DFT results

[PBEsol] rhombohedral Ti2VMo2 (No. 166), tantalum incorporated on the titanium sublattice (Ta_{Ti}), site fraction 1/14: density of states within about 0.4 eV of the Fermi level = 1.207 states/eV per atom
[r²SCANh] triclinic Ag9BS6 (No. 1), neutral sulfur monovacancy (V_{S}) (site 6 of 6), simulation box of 32 atoms: computed widest gap near the Fermi level = 1.483 eV, computed gap between filled and empty levels = 1.483 eV
[HSE06] tetragonal SrCu2SiS4 (No. 121), (100) surface, 9.2 Å thick film: ionization energy = 5.71 eV
[PBEsol] tetragonal Mn2Ge (No. 139), (001) surface, 12.3 Å thick film: surface energy = 1.09 J/m²
[r2SCAN] tetragonal BaRuIrGe2 (No. 119), neutral ruthenium monovacancy (V_{Ru}), simulation box of 25 atoms: mean outward shift of the defect site's first shell of neighbours = -0.167 Å, largest shift of a host atom = 0.213 Å
[r2SCAN] tetragonal YPdAs2 (No. 129): volume = 19.6 Å³ per atom
[r²SCAN+D3(BJ)] monoclinic Sb2AsS2 (No. 12), silicon incorporated on the arsenic sublattice (Si_{As}), site fraction 1/6: lattice constant a = 10.80 Å, lattice constant b = 3.966 Å, lattice constant c = 12.45 Å, mean distance from the doped site to its 3 nearest neighbours = 2.543 Å, change in volume per atom = -0.061 %
[MACE-MPA-0 (machine-learned potential)] ScNbFeGe2 (C2/m): bulk modulus = 127 GPa